Simulation summary

When an In atom (neighbours O at 2.01, 2.03, 2.17 and 2.54 Å; H at 1.82 Å; nearest metal Ga at 2.97 Å; 1.62 Å from the defect) at an O vacancy holding one H (charge 0; as H on metal; the missing O was bonded to 2 In, 1 Ga and 1 Zn; nearest metals In at 1.6 Å, Ga at 2.3 Å, Zn at 2.3 Å, In at 2.4 Å and Ga at 3.4 Å) in amorphous InGaZnO4 (cooled at 3 K/ps) is calculated with LAK on r²SCAN geometries (remark: not checked against measurements; a learned potential made the glass; it may ionize in a larger cell; the isotropic part lacks core polarization; this form is never the stable one in HSE06), the isotropic ¹¹⁵In hyperfine coupling is -80.4 MHz, the principal ¹¹⁵In hyperfine value (smallest in size) is -64.4 MHz, the principal ¹¹⁵In hyperfine value (middle in size) is -87.6 MHz and the principal ¹¹⁵In hyperfine value (largest in size) is -89.2 MHz.